Calculated properties

Compound  Symmetry  Case  experiment  Functional  Result
MoTiN2  P-6m2, #187  -  -  DFT (LDA)  DOS within ~0.2 eV of EF 0.576 states/eV per atom; average Fermi velocity 2.712 10⁵ m/s
Cr3Si-type Ti3Pt  -  uniaxial [111] strain of +3%, laterally clamped  -  rev-vdW-DF2  DOS within ~0.2 eV of EF 1.259 states/eV per atom
MgCoO3  Pm-3m  -  -  DFT (PBEsol)  DOS within ~0.2 eV of EF 0.710 states/eV per atom; degree of spin polarisation around EF -79.11 %; largest local spin magnetic moment μ_spin 1.733 μB
body-centered cubic K  -  -  shear modulus = 1.3 GPa (bcc), Young's modulus = 3.4 GPa, C11 = 3.715 GPa (single crystal), C12 = 3.14 GPa (cubic, single crystal, 295 K)  r2SCAN+D3(BJ)  DOS within ~0.2 eV of EF 0.692 states/eV per atom; average Fermi velocity 9.021 10⁵ m/s; G_VRH 1.35 GPa; modulus of elasticity (Hill average) 3.60 GPa; C11 4.19 GPa; C12 3.33 GPa
hexagonal NbSi2  -  [1-100] axis strained uniaxially by +3%  -  DFT (PBEsol)  DOS within ~0.2 eV of EF 0.377 states/eV per atom; strain energy 13.15 meV/atom; axial stress under uniaxial loading (tensile positive) 9.443 GPa
Ir2Ni2SiGe3  Pm, #6  -  -  DFT (r2SCAN)  DOS within ~0.2 eV of EF 0.295 states/eV per atom
Si3CGe2  Imm2, #44  [010] axis strained uniaxially by -1%  -  GFN1-xTB (tight binding)  DOS within ~0.2 eV of EF 0.053 states/eV per atom; strain energy 0.878 meV/atom; axial stress under uniaxial loading (tensile positive) -1.539 GPa
MoGeC2  P3m1  -  -  DFT (r2SCAN)  DOS within ~0.2 eV of EF 0.412 states/eV per atom
TaMoSe4  P-6m2  +1% biaxial strain in the (0001) plane  -  DFT (LDA)  DOS within ~0.2 eV of EF 0.435 states/eV per atom
Ti2Mo2CN3  Imm2  -  -  DFT (PBE)  DOS within ~0.2 eV of EF 0.376 states/eV per atom
Nb4CN3  Pmm2, #25  pressure: 12 GPa  -  DFT (PBE)  DOS within ~0.2 eV of EF 0.371 states/eV per atom
CoNiAl2  P4/mmm  at 16 GPa  -  DFT (LDA)  DOS within ~0.2 eV of EF 0.498 states/eV per atom; average Fermi velocity 4.205 10⁵ m/s